* Cu₂TlSe₂(101) surface (#139), film thickness 3.7 Å: DFT-PBEsol WF 5.20 eV
* PbSi₃C₃Sn, neutral tin antisite on the lead site in a sheet, supercell of 32 atoms: DFT-PBE (remark: doubtful) electronic density of states near the Fermi level (within about 0.4 eV) 0.205 states/eV per atom
* SnGe3 (R3m), (11-20) surface, 6.4 Å film, hydrogen-capped: DFT (LDA) ionisation energy 4.70 eV
* TaMoC₂(100) surface (#44), film thickness 8.8 Å: DFT-PBEsol WF 4.05 eV
* MoGeSi (#107), neutral germanium vacancy defect, supercell of 27 atoms: DFT-PBE average outward movement of the atoms coordinating the defect site -0.017 angstrom, maximum atomic displacement in the host lattice 0.193 angstrom
* Ta3WMo2 (Amm2), (010) surface, 9.6 Å film: PET-OMAD-S (machine-learned potential) E_surf 3.41 J/m2
* BiSbS₃, lead at the bismuth position in a sheet, sublattice concentration 1/4: MACE-MPA-0 (machine-learned potential) ΔE_sub -0.05 eV
* MoSiC₂ (#160), neutral carbon antisite on the molybdenum site, 28-atom simulation cell, with respect to the elemental phases: DFT-PBEsol formation enthalpy 2.02 eV
* Cd₂AlNbS₆ (#146), neutral interstitial oxygen atom, supercell of 30 atoms: DFT-PBE theoretical largest Eg near the Fermi energy 1.009 eV, theoretical occupied-unoccupied gap 1.009 eV
* ordered Ba₀.₂Sr₀.₈O (#71): rigid-ion Morse (force field) bulk modulus 71 GPa
* L21 NbFe₂Al, neutral niobium antisite on the aluminum site, 32-atom simulation cell, with respect to the elemental phases: DFT-PBE formation enthalpy 1.89 eV
* Mo6IrNi (Pm-3): DFT-PBE V/N 15.1 Å^3/atom
* α-Sr₂VO₄(001) surface, film thickness 12.6 Å: DFT-PBEsol electronic density of states near the Fermi level (within about 0.2 eV) 0.360 states/eV per atom, spin polarisation of the electronic states near the Fermi level 83.56 %, largest on-site spin moment 0.547 Bohr magnetons
* TaMoS₂Se₂ (#187), neutral sulfur vacancy defect, supercell of 24 atoms: DFT-PBE electronic density of states near the Fermi level (within about 0.4 eV) 0.254 states/eV per atom
* CdI2-type magnesium dibromide (#164), freestanding sheet, 3-layer: PBE+D3 electron affinity 2.44 eV
* MoSeTe (#186), freestanding sheet, 2-layer: rev-vdW-DF2 theoretical Eg 0.77 eV